Simulation summary

[r2SCAN shifted to the HSE06 gap] tantalum dioxide (TaO2) (I41/a): ordinary refractive index at 589 nm = 2.31, real part of the refractive index for E ∥ c at 589 nm = 3.08
[r2SCAN shifted to the HSE06 gap] Ag5(PO4)F2 (Amm2): refractive index at 589 nm for light polarized along a = 2.02, refractive index nb at 589 nm = 2.04, real part of the refractive index for E ∥ c at 589 nm = 2.06
[r2SCAN+rVV10 shifted to the HSE06 gap] Rb4PtP2 (R-3m): ordinary refractive index at 589 nm = 2.05, real part of the refractive index for E ∥ c at 589 nm = 7.78
[r2SCAN+U shifted to the HSE06 gap] Li3Mg2UO6 (C2/m): refractive index at 589 nm nearly normal to the ab plane = 1.84, refractive index nb at 589 nm = 1.91, 589 nm refractive index along an indicatrix axis inclined at 7° to a = 1.93
[r2SCAN+rVV10 shifted to the HSE06 gap] Tl2CaSnCl6 (R3): ordinary refractive index at 589 nm = 2.03, real part of the refractive index for E ∥ c at 589 nm = 1.98
[r2SCAN shifted to the HSE06 gap] RbNaZn3O4 (Cm): 589 nm refractive index along an indicatrix axis inclined at 56° to a = 1.87, refractive index nb at 589 nm = 1.92, principal index of refraction at λ = 589 nm with vibration direction 13° from c = 1.92
[r2SCAN shifted to the HSE06 gap] KTlSb2O4 (C2): refractive index nb at 589 nm = 2.05, refractive index at 589 nm for light polarized almost perpendicular to the bc plane = 2.15, principal index of refraction at λ = 589 nm with vibration direction 7° from c = 2.25
[r2SCAN+U+rVV10 shifted to the HSE06 gap] CsCdVBr6 (C2): principal index of refraction at λ = 589 nm with vibration direction 17° from c = 1.83, RI (λ = 589 nm, close to the ac-plane normal) = 1.88, 589 nm refractive index along an indicatrix axis inclined at 18° to a = 1.88
[r2SCAN shifted to the HSE06 gap + spin-orbit coupling] K8I3BrCl4 (R-3m): ordinary refractive index at 589 nm = 1.66, real part of the refractive index for E ∥ c at 589 nm = 1.67
[r2SCAN+rVV10 shifted to the HSE06 gap] C6H8N2O2S2 (P21/c): 589 nm refractive index along an indicatrix axis inclined at 3° to a = 1.71, refractive index at 589 nm nearly normal to the ab plane = 1.86, refractive index nb at 589 nm = 1.95
[r2SCAN+rVV10 shifted to the HSE06 gap] BaYAlTe4 (P21/m): principal index of refraction at λ = 589 nm with vibration direction 40° from c = 2.98, 589 nm refractive index along an indicatrix axis inclined at 23° to a = 3.09, refractive index nb at 589 nm = 3.09
[r2SCAN+rVV10 shifted to the HSE06 gap] SbS2 (C2/m): refractive index n for 589 nm light polarised normal to (001) = 3.28, refractive index at 589 nm for light polarized along a = 4.20, refractive index nb at 589 nm = 4.54
[r2SCAN shifted to the HSE06 gap] Bi2PoO4Se (P4/mmm): ordinary refractive index at 589 nm = 3.88, real part of the refractive index for E ∥ c at 589 nm = 3.28
[r2SCAN+rVV10 shifted to the HSE06 gap] BaAg2GeSe3S (P1): 589 nm refractive index along an indicatrix axis inclined at 47° to a = 2.67, index of refraction at 589 nm along a principal axis tilted 39° from b = 2.89, principal index of refraction at λ = 589 nm with vibration direction 44° from c = 2.92
[r2SCAN+rVV10 shifted to the HSE06 gap] Cs4GeSe4 (P42/nmc): ordinary refractive index at 589 nm = 2.11, real part of the refractive index for E ∥ c at 589 nm = 2.09
[r2SCAN+rVV10 shifted to the HSE06 gap] Rb2Ag2ZrS4 (C222): refractive index at 589 nm for light polarized along a = 2.32, refractive index nb at 589 nm = 2.25, real part of the refractive index for E ∥ c at 589 nm = 2.32
[r2SCAN shifted to the HSE06 gap] NaGa(TeO3)2 (Pbca): refractive index at 589 nm for light polarized along a = 2.13, refractive index nb at 589 nm = 2.01, real part of the refractive index for E ∥ c at 589 nm = 2.09
[r2SCAN+U+rVV10 shifted to the HSE06 gap] NaMn5Br12 (C2/m): 589 nm refractive index along an indicatrix axis inclined at 25° to a = 1.72, principal index of refraction at λ = 589 nm with vibration direction 38° from c = 1.93, index of refraction at 589 nm along a principal axis tilted 45° from b = 1.96
[r2SCAN+rVV10 shifted to the HSE06 gap] K2InBiO (P21/m): refractive index nb at 589 nm = 3.07, principal index of refraction at λ = 589 nm with vibration direction 22° from c = 2.66, 589 nm refractive index along an indicatrix axis inclined at 45° to a = 3.25
[r2SCAN+rVV10 shifted to the HSE06 gap] C8H20AuF6N4P (C2/m): refractive index nb at 589 nm = 1.55, 589 nm refractive index along an indicatrix axis inclined at 39° to a = 1.64, principal index of refraction at λ = 589 nm with vibration direction 31° from c = 1.71
[r2SCAN shifted to the HSE06 gap] chalcopyrite CaGeN2: ordinary refractive index at 589 nm = 2.31, real part of the refractive index for E ∥ c at 589 nm = 2.23
[r2SCAN+rVV10 shifted to the HSE06 gap] C16H14Cu2I2S2 (P-1): 589 nm refractive index along an indicatrix axis inclined at 4° to a = 1.90, principal index of refraction at λ = 589 nm with vibration direction 21° from c = 2.01, RI (λ = 589 nm, close to the ac-plane normal) = 2.04
[r2SCAN+U shifted to the HSE06 gap] TlCuFeF6 (C2): 589 nm refractive index along an indicatrix axis inclined at 42° to a = 1.55, refractive index nb at 589 nm = 1.60, principal index of refraction at λ = 589 nm with vibration direction 44° from c = 1.60
[r2SCAN+rVV10 shifted to the HSE06 gap] C16H15NO5S (P-1): principal index of refraction at λ = 589 nm with vibration direction 40° from c = 1.69, 589 nm refractive index along an indicatrix axis inclined at 30° to a = 1.83, index of refraction at 589 nm along a principal axis tilted 39° from b = 1.93